{"formula": "AgI", "sg": "F-43m, No. 216", "case": "I-4m2 symmetry prior to optimization", "xc": "PET-OMat-S (machine-learned potential)", "energy relative to the wurtzite structure [meV/atom]": 0.54}
{"formula": "ZnMnTe2", "sg": "Cm, No. 8", "xc": "DFT (PBEsol)", "formation energy [eV/atom]": -0.2}
{"formula": "benitoite-type BaTiSi3O9", "case": "ε_biax = +1% in the (10-10) plane, all other strains zero", "xc": "DFT (r2SCAN)", "energy relative to the unstrained cell [meV/atom]": 2.101, "mean in-plane stress, positive in tension [GPa]": 2.850}
{"formula": "GeSi3C4", "sg": "P3m1, No. 156", "xc": "HSE06@PBE", "theoretical smallest direct gap [eV]": 4.342}
{"formula": "Li2SO3", "sg": "Cc, No. 9", "xc": "WC", "remark": "doubtful", "electron effective mass [m_e]": 1.46}
{"formula": "MnRh2NiAl4", "sg": "Cmmm, No. 65", "xc": "DFT (PBEsol)", "formation energy [eV/atom]": -0.7}
{"formula": "WMoO6", "sg": "P4mm, No. 99", "case": "under 3 GPa pressure", "xc": "MACE-MPA-0 (machine-learned potential)", "remark": "without LO-TO splitting", "highest zone-center phonon [cm-1]": 985}
{"formula": "InGa3N4", "sg": "P3m1, No. 156", "case": "-0.8% axial strain in the [0001] direction", "xc": "MACE-MPA-0 (machine-learned potential)", "energy relative to the unstrained cell [meV/atom]": 0.735, "uniaxial stress, positive in tension [GPa]": -2.316}
{"formula": "CoMnAs2", "sg": "Pmn21, No. 31", "case": "under 4 GPa pressure", "xc": "DFT (PBE)", "volume [Å³/atom]": 13}
{"formula": "pyrite-type RuS2", "xc": "DFT (r2SCAN)", "electron effective mass [m_e]": 0.36}
{"formula": "Co5Pd", "sg": "Cm, No. 8", "case": "moments aligned ferromagnetically", "xc": "DFT (PBEsol)", "magnetic moment [μB/atom]": 1.4}
{"formula": "AsRuO3", "sg": "R3m, No. 160", "xc": "DFT (r2SCAN)", "theoretical band gap [eV]": 0.0}